[DFT-PBEsol] Te2As2Se, substitutional Bi impurity at the Te site in a sheet, site fraction 1/24 (remark: doubtful): WF = 4.92 eV
[DFT-PBEsol] Au2SnBi2 (space group P21/m), (010) surface, 4.3 Å film (remark: doubtful): WF = 4.10 eV
[hybrid DFT (HSE06)] ScAu4 (space group I4/m), (001) surface plane, thickness t = 4.0 Å: WF = 4.41 eV
[DFT (r2SCAN)] Ni4Al, (001) thin film, roughly 7 angstroms thick (remark: doubtful: a missing or small moment may come from starting with too little spin, or none): WF = 4.82 eV
[DFT (r2SCAN)] WSTe, As substituting for Te in a sheet, 1 in 12 (remark: doubtful): WF = 5.31 eV
[HSE03] Ta6Nb (space group C2/m), (100) surface, 15.4 Å film: WF = 4.11 eV
[hybrid DFT (HSE06)] LaScP2 (space group R-3m), (11-20) surface plane, thickness t = 11.9 Å: WF = 3.74 eV
[DFT-PBEsol] Rh3Cu (space group P-6m2), (11-20) surface, 4.0 Å film: WF = 4.49 eV
[r2SCAN+SOC] La5Ga2 (space group Ibam), (110) surface, 14.0 Å film: WF = 2.90 eV
[DFT-PBEsol] Sc2RuBi (space group P4/mmm), (110) surface plane, thickness t = 6.9 Å: WF = 3.92 eV
[DFT (r2SCAN)] Sn3S5Se, substitutional P impurity at the S site (site 2 of 2) in a sheet, site fraction 1/20 (remark: doubtful): WF = 6.51 eV
[vdW-DF] SrAu6Si (space group R-3m), (11-20) surface, 10.1 Å film: WF = 4.59 eV
[DFT (LDA)] K2IrO4 (space group C2/m), (001) surface plane, thickness t = 17.4 Å: WF = 3.10 eV
[DFT-PBEsol] BaCaGe (space group Pnma), (100) surface plane, thickness t = 17.0 Å: WF = 3.62 eV
[hybrid DFT (HSE06)] Tc2P3, (100) film, about 10 Å thick: WF = 5.14 eV
[r2SCAN+D3(BJ)-ATM] Ti5GeSb2 (space group I4/mcm), (101) surface, 6.9 Å film: WF = 3.82 eV